Calculated properties

[r2SCAN meta-GGA] Ca3Ga2P4 in C2/c, (110) surface, ending in Ca over P, from the bulk band edges: electron affinity = 2.01 eV
[r2SCAN+rVV10 with HSE06 band edges] HfP2S6 in Fdd2, vacant phosphorus site (Va_{P}): unpaired electrons (charge +1) = 0.00, unpaired electrons (charge 0) = 1, unpaired electrons (charge -1) = 0.00
[r2SCAN with HSE06 band edges] YInF6 in Fm-3m, interstitial fluorine (F_{i}): unpaired electrons (charge 0) = 1, unpaired electrons (charge -1) = 0.00
[HSE06 hybrid DFT] LiSrBi in Pnma, (101) facet, terminated by Li over Bi, from the bulk band edges: ionization potential = 3.64 eV
[r2SCAN with HSE06 band edges] brannerite-type MgV2O6 in C2/m, substitutional aluminum on the magnesium site (Al_{Mg}), in the growth that favours it most (remark: further charges may be stable): formation energy with Fermi level in mid gap = 0.07 eV
[HSE06 hybrid DFT] MnCr2O8 in P-3: calculated layer band gap = 2.94 eV
[r2SCAN meta-GGA] Co6Si2B in P-62m, (0001) facet, terminated by Co3Si2 over Co3B: work function = 4.16 eV
[r2SCAN with HSE06 band edges] RhSbP in P21/c, substitutional selenium on the phosphorus site (Se_{P}), in the growth that favours it most (remark: further charges may be stable): formation energy with Fermi level at valence band top (charge +1) = 0.09 eV, formation energy with Fermi level at valence band top (charge 0) = 0.69 eV
[r2SCAN with HSE06 band edges] tetragonal ZnP2, substitutional germanium on the phosphorus site (Ge_{P}), site 8b at 0.18 0.7 0.44: transition level above valence band (+1/0) = 0.35 eV, transition level below conduction band (+1/0) = 1.80 eV, transition level above valence band (0/-1) = 0.86 eV, transition level below conduction band (0/-1) = 1.28 eV
[r2SCAN meta-GGA] Cr2VTe4 in C2/m, (100) surface, ending in Te over Cr and, on the other side, ending in Te over V: mean surface energy = 0.68 J/m², mean tensile surface stress averaged over directions = 0.2 N/m
[r2SCAN+rVV10] Pb0.121Hg0.879Te in F-43m, random alloy (remark: The cell didn't keep the structure that is given, since its atoms moved up to 1.2 Å from their sites and it was strained by 5%, so its values are those of a distorted form; The semilocal gap was 0.21 eV narrower at other k-points than at the end members' valleys, so the gap is too wide by about that): volume = 34.4 Å³ per atom
[r2SCAN meta-GGA] Ti3Rh2Pt in Cmmm, (110) facet, terminated by a half layer of Pt over Ti: tensile surface stress averaged over directions = 3.4 N/m